First-principles data

r²SCAN ΔSCF on r²SCAN+rVV10 geometries run on NH2- and NH-covered beta-phase Si3N4(0001) (6.0 and 6.0 per nm², respectively), C atom (in a molecule with no bond to the surface; bonded to 3 H and C) of intact adsorbed BuOH, coverage 0.67 per nm² (remark: its lab check passed, but had no case like this) finished: C 1s BE (vs. E_vac of the adsorbate-free surface, one-point calibration to experiment) = 289.20 eV
PBEsol ΔSCF on r²SCAN+rVV10 geometries run on bare Co(0001), C atom (in C6H14N; bonded to 3 H and C; one of 4 alike) of the adsorbed product of the step SiH3(NiPr2) → SiH3* + NiPr2*, coverage 1.19 per nm² (remark: its lab check passed, but had no case like this; the product may have lower forms) finished: C 1s core-level binding energy (CLBE, Fermi-level reference, aligned to one measured peak) = 284.41 eV
r²SCAN ΔSCF on r²SCAN+rVV10 geometries run on (OH + H)/Si(100)-(2×1) (one pair per dimer, all OH on one side of the row), C atom (bonded to 2 H, N and C; one of 4 alike) of intact adsorbed Hf(NEtMe)4, coverage 0.42 per nm² (remark: its lab check passed, but had no case like this; the surface is metastable, as it has a lower form; at best metastable, as a reacted form is lower) finished: C 1s BE (vs. E_vac of the adsorbate-free surface, one-point calibration to experiment) = 290.08 eV
PBEsol ΔSCF on r²SCAN+rVV10 geometries run on uncovered (111) face of copper, C atom (in C6H14N; bonded to 3 H and C; one of 4 alike) of the adsorbed product of the step SiH3(NiPr2) → SiH3* + NiPr2*, coverage 1.14 per nm² (remark: its lab check passed, but had no case like this; the product may have lower forms) finished: C 1s core-level binding energy (CLBE, Fermi-level reference, aligned to one measured peak) = 284.23 eV
PBEsol ΔSCF on r²SCAN+rVV10 geometries run on hydroxylated (0001) surface of α-Al2O3 with a bridging OH density of 15.3 nm⁻², C atom (in a molecule with no bond to the surface; bonded to H, O and C) of intact adsorbed benzaldehyde, coverage 0.73 per nm² (remark: its lab check passed, but had no case like this; less sure, as electrons probably drifted into a level that the hole pulls down) finished: C 1s BE (vs. E_vac of the adsorbate-free surface, one-point calibration to experiment) = 291.58 eV
r²SCAN ΔSCF on r²SCAN+rVV10 geometries run on monoclinic ZrO2(001) hydroxylated to 7.5 bridged OH groups/nm², C atom (in C4H10AlO; bonded to 3 H and Al) of the adsorbed product of the step O-H* + AlMe2(OiPr) → O-AlMe(OiPr)* + CH4, coverage 0.93 per nm² (remark: its lab check passed, but had no case like this; the product may have lower forms) finished: C 1s BE (vs. E_vac of the adsorbate-free surface, one-point calibration to experiment) = 288.15 eV
PBEsol ΔSCF on r²SCAN+rVV10 geometries run on bare AlN(10-10), C atom (in C4H10Ga; bonded to 3 H and C; one of 2 alike) of reacted GaEt3 (split into C4H10Ga (on Al and N) and C2H5 (on Al)), coverage 1.08 per nm² (remark: its lab check passed, but had no case like this; other products may be lower) finished: C 1s BE (vs. E_vac of the adsorbate-free surface, one-point calibration to experiment) = 290.34 eV
PBEsol ΔSCF on r²SCAN+rVV10 geometries run on clean m-HfO2(001), C atom (bonded to H and 2 O, and to O of the surface) of intact adsorbed HCOOH, coverage 0.95 per nm² (remark: its lab check passed, but had no case like this; the surface is metastable, as it has a lower form; at best metastable, as a reacted form is lower; a bond of the surface opens) finished: C 1s BE (vs. E_vac of the adsorbate-free surface, one-point calibration to experiment) = 295.06 eV
PBEsol ΔSCF on r²SCAN+rVV10 geometries run on pristine p(2×2)-reconstructed Ge(100) with buckled dimers, C atom (bonded to 3 H and N; one of 6 alike) of intact adsorbed SiH(NMe2)3, coverage 0.78 per nm² (remark: its lab check passed, but had no case like this) finished: C 1s BE (vs. E_vac of the adsorbate-free surface, one-point calibration to experiment) = 292.01 eV
r²SCAN ΔSCF on r²SCAN+rVV10 geometries run on uncovered (111) face of aluminum, C atom (in C3H9Si; bonded to 3 H and Si; one of 3 alike) of the adsorbed product of the step SiHMe3 → SiMe3* + H*, coverage 0.91 per nm² (remark: its lab check passed, but had no case like this; the product may have lower forms) finished: C 1s core-level binding energy (CLBE, Fermi-level reference, aligned to one measured peak) = 283.99 eV
HSE06 ΔSCF on r²SCAN+rVV10 geometries run on bare GaN(10-10) surface, C atom (bonded to 3 H and N; one of 2 alike) of intact adsorbed SiMe3(NMe2), coverage 1.01 per nm² (remark: its lab check passed, but had no case like this; at best metastable, as a reacted form is lower) finished: C 1s BE (vs. E_vac of the adsorbate-free surface, one-point calibration to experiment) = 290.98 eV
PBEsol ΔSCF on r²SCAN+rVV10 geometries run on clean C54-TiSi2(001), C atom (bonded to 2 H and O, and to Si of the surface) of intact adsorbed HCHO, coverage 0.64 per nm² (remark: its lab check passed, but had no case like this; the thin slab distorts; the surface is metastable, as it has a lower form) finished: C 1s core-level binding energy (CLBE, Fermi-level reference, aligned to one measured peak) = 285.65 eV
r²SCAN ΔSCF on r²SCAN+rVV10 geometries run on Mo(110), with half a layer of O in threefold hollows (2×1), C atom (in C9H21O3Ti; bonded to 3 H and C; one of 6 alike) of reacted Ti(OiPr)4 (split into C9H21O3Ti (on Mo and O) and C3H7O (on Mo)), coverage 0.55 per nm² (remark: its lab check passed, but had no case like this; other products may be lower) finished: C 1s core-level binding energy (CLBE, Fermi-level reference, aligned to one measured peak) = 284.65 eV
HSE06 ΔSCF on r²SCAN+rVV10 geometries run on hydroxylated anatase TiO2(001), with 4.7 terminal OH per nm², C atom (in C12H21O2Ti; bonded to 3 C and Ti; one of 5 alike) of the adsorbed product of the step O-H* + Ti(C5Me5)(OMe)3 → O-Ti(C5Me5)(OMe)2* + MeOH, coverage 0.78 per nm² (remark: its lab check passed, but had no case like this; the real surface's full reconstruction is left out; the product may have lower forms) finished: C 1s BE (vs. E_vac of the adsorbate-free surface, one-point calibration to experiment) = 289.94 eV
HSE06 ΔSCF on r²SCAN+rVV10 geometries run on α-cristobalite SiO2(101) surface with 4.9 single silanol groups per nm², C atom (in a molecule with no bond to the surface; bonded to 2 H, C and Ru) of intact adsorbed RuCpEt(CO)2, coverage 0.61 per nm² (remark: its lab check passed, but had no case like this) finished: C 1s BE (vs. E_vac of the adsorbate-free surface, one-point calibration to experiment) = 289.66 eV
r²SCAN ΔSCF on r²SCAN+rVV10 geometries run on hydroxylated wurtzite ZnO(0001), with 5.6 bridging OH per nm², C atom (in C4H12InN2; bonded to 3 H and N; C-N 1.46 Å; one of 2 alike) of the adsorbed product of the step O-H* + In(NMe2)3 → O-In(NMe2)2* + HNMe2, coverage 0.92 per nm² (remark: its lab check passed, but had no case like this; the slab has an unscreened polarization field; the slab's own field lowers the top's lines by roughly 0.2 eV against the substrate's; the product may have lower forms) finished: C 1s BE (vs. E_vac of the adsorbate-free surface, one-point calibration to experiment) = 288.76 eV
r²SCAN ΔSCF on r²SCAN+rVV10 geometries run on bare cubic TaN(100), distorted, C atom (bonded to 2 F and C, and to Ta of the surface; C-F 1.38 to 1.42 Å, C-C 1.53 Å, C-surface Ta 2.27 Å) of intact adsorbed hexafluorobutadiene, coverage 0.65 per nm² (remark: its lab check passed, but had no case like this; the thin slab distorts; the surface is metastable, as it has a lower form; the slab is probably too thin, so it may be 0.4 eV off; at best metastable, as a reacted form is lower) finished: C 1s core-level binding energy (CLBE, Fermi-level reference, aligned to one measured peak) = 288.25 eV
PBEsol ΔSCF on r²SCAN+rVV10 geometries run on uncovered (0001) face of ruthenium, C atom (bonded to O and 2 C; one of 3 alike) of intact adsorbed Ru(acac)3, coverage 0.63 per nm² (remark: its lab check passed, but had no case like this; partly dissociated, with a bond stretched by over 18%) finished: C 1s core-level binding energy (CLBE, Fermi-level reference, aligned to one measured peak) = 285.98 eV
r²SCAN ΔSCF on r²SCAN+rVV10 geometries run on bare InP(110) surface, C atom (bonded to H, 2 C and Hf; one of 5 alike) of intact adsorbed HfCp(NMe2)3, coverage 0.68 per nm² (remark: its lab check passed, but had no case like this) finished: C 1s BE (vs. E_vac of the adsorbate-free surface, one-point calibration to experiment) = 290.11 eV
r²SCAN ΔSCF on r²SCAN+rVV10 geometries run on bare Cu2O(111) surface, C atom (in C4H10AlO; bonded to 3 H and C) of reacted AlMe2(OiPr) (split into C4H10AlO (on Cu and O) and CH3 (on O)), coverage 0.81 per nm² (remark: its lab check passed, but had no case like this; another termination may be more stable; the surface is metastable, as it has a lower form; includes a rearrangement of the slab; other products may be lower) finished: C 1s BE (vs. E_vac of the adsorbate-free surface, one-point calibration to experiment) = 290.12 eV
RPBE ΔSCF on r²SCAN+rVV10 geometries run on bare W(110), C atom (bonded to H and 2 C, and to W of the surface; one of 4 alike) of intact adsorbed MgCp2, coverage 0.88 per nm² (remark: its lab check passed, but had no case like this; partly dissociated, with a bond stretched by over 18%) finished: C 1s core-level binding energy (CLBE, Fermi-level reference, aligned to one measured peak) = 283.81 eV
r²SCAN ΔSCF on r²SCAN+rVV10 geometries run on uncovered (111) face of palladium, C atom (bonded to 2 H, O and C) of intact adsorbed EtOH, coverage 0.95 per nm² finished: C 1s core-level binding energy (CLBE, Fermi-level reference, aligned to one measured peak) = 285.92 eV
r²SCAN ΔSCF on r²SCAN+rVV10 geometries run on bare 4H-SiC(11-20), C atom (bonded to H, N and C, and to C of the surface; one of 2 alike) of intact adsorbed pyridine, coverage 0.93 per nm² finished: C 1s BE (vs. E_vac of the adsorbate-free surface, one-point calibration to experiment) = 290.99 eV, XPS chemical shift of C 1s from the substrate component = 3.18 eV, initial-state component of the C 1s binding energy shift with respect to the substrate line = 2.36 eV, final-state contribution to the C 1s core-level shift relative to the substrate peak = 0.82 eV
r²SCAN ΔSCF on r²SCAN+rVV10 geometries run on bare In0.5Ga0.5As(110) surface, C atom (bonded to 3 H and N; one of 4 alike) of intact adsorbed SiMe2(NMe2)2, coverage 0.69 per nm² (remark: its lab check passed, but had no case like this; the alloy is an ordered stand-in) finished: C 1s BE (vs. E_vac of the adsorbate-free surface, one-point calibration to experiment) = 290.84 eV
r²SCAN ΔSCF on r²SCAN+rVV10 geometries run on hydroxylated β-Ga2O3(010) surface with 5.8 terminal and 5.8 bridging OH groups per nm², C atom (in C4H10GaO; bonded to 2 H, O and C) of the adsorbed product of the step O-GaEt2* + N2O → O-GaEt(OEt)* + N2 (earlier: GaEt3 binds at O-H and loses Et as C2H6), coverage 0.73 per nm² (remark: its lab check passed, but had no case like this; the product may have lower forms) finished: C 1s BE (vs. E_vac of the adsorbate-free surface, one-point calibration to experiment) = 291.33 eV
RPBE ΔSCF on r²SCAN+rVV10 geometries run on bare TiN(100) surface, C atom (bonded to 2 H and 2 F) of intact adsorbed CH2F2, coverage 0.86 per nm² (remark: its lab check passed, but had no case like this; the hole is probably overscreened in this small cell) finished: C 1s core-level binding energy (CLBE, Fermi-level reference, aligned to one measured peak) = 290.55 eV
RPBE ΔSCF on r²SCAN+rVV10 geometries run on uncovered (110) face of tantalum, C atom (bonded to O and 2 C, and to Ta of the surface; one of 2 alike) of intact adsorbed hexafluoroacetylacetone (enol), coverage 0.81 per nm² (remark: its lab check passed, but had no case like this) finished: C 1s core-level binding energy (CLBE, Fermi-level reference, aligned to one measured peak) = 285.83 eV
r²SCAN ΔSCF on r²SCAN+rVV10 geometries run on uncovered (111) face of rhodium, C atom (bonded to 3 H and O; one of 4 alike) of intact adsorbed Ti(OMe)4, coverage 1.01 per nm² (remark: its lab check passed, but had no case like this) finished: C 1s core-level binding energy (CLBE, Fermi-level reference, aligned to one measured peak) = 285.47 eV
PBEsol ΔSCF on r²SCAN+rVV10 geometries run on hydroxylated bixbyite In2O3(111), with 3.4 bridging OH per nm², C atom (in C2H6In; bonded to 3 H and In; C-In 2.14 Å) of the adsorbed product of the step O-H* + InMe3 → O-InMe2* + CH4, coverage 0.56 per nm² (remark: its lab check passed, but had no case like this; the product may have lower forms) finished: C 1s BE (vs. E_vac of the adsorbate-free surface, one-point calibration to experiment) = 288.00 eV
PBEsol ΔSCF on r²SCAN+rVV10 geometries run on uncovered (111) face of iridium, C atom (in CO; bonded to O, and to Ir of the surface) of the adsorbed product of the step Ni(CO)4 → Ni(CO)3* + CO*, coverage 0.98 per nm² (remark: its lab check passed, but had no case like this; the product may have lower forms) finished: C 1s core-level binding energy (CLBE, Fermi-level reference, aligned to one measured peak) = 286.13 eV
HSE06 ΔSCF on r²SCAN+rVV10 geometries run on Si0.5Ge0.5(100)-p(2×2) (clean, asymmetric-dimer model), C atom (bonded to 3 H and N; one of 2 alike) of intact adsorbed HNMe2, coverage 0.82 per nm² (remark: one random arrangement of the alloy) finished: C 1s BE (vs. E_vac of the adsorbate-free surface, one-point calibration to experiment) = 291.35 eV